DFT results

## ordered Hf$_{0.5}$Zr$_{0.5}$O$_2$ (Pc), Mg on the Hf site neighboring W on the Hf site, polar orthorhombic phase, Hf and Zr in alternate (001) planes, charge -1, spin 1/2, about C1 symmetry
HSE results
N↑ − N↓ summed over all Hf atoms: 0.01 electrons
N↑ − N↓ summed over all Mg atoms: 0.00 electrons
N↑ − N↓ summed over all O atoms: 0.21 electrons
N↑ − N↓ summed over all W atoms: 0.75 electrons
N↑ − N↓ summed over all Zr atoms: 0.03 electrons

## monoclinic HfO2 (P21/c), Si on Hf's site next to Y on Hf's site, charge 0, spin 1/2, about C1 symmetry
HSE results
remark: a lower, rearranged state exists
N↑ − N↓ summed over all Hf atoms: -0.02 electrons
N↑ − N↓ summed over all O atoms: 1.02 electrons
N↑ − N↓ summed over all Si atoms: 0.00 electrons
N↑ − N↓ summed over all Y atoms: 0.00 electrons

## zircon-type HfSiO$_4$, Si on the Hf site neighboring an O vacancy defect, charge +1, spin 1/2, about Cs symmetry
r2SCAN on HSE06 geometries results
remark: this charge is never the stable one
N↑ − N↓ summed over all Hf atoms: 0.07 electrons
N↑ − N↓ summed over all O atoms: 0.33 electrons
N↑ − N↓ summed over all Si atoms: 0.60 electrons

## C-type Y$_2$O$_3$, Hf on the Y site neighboring Zr on the Y site, charge +1, spin 1/2, on the Y site with 6 O at a mean 2.28 Å and the Y site with 6 O at a mean 2.28 Å, about C1 symmetry
r2SCAN on HSE06 geometries results
N↑ − N↓ summed over all Hf atoms: 0.01 electrons
N↑ − N↓ summed over all O atoms: 0.39 electrons
N↑ − N↓ summed over all Y atoms: 0.31 electrons
N↑ − N↓ summed over all Zr atoms: 0.29 electrons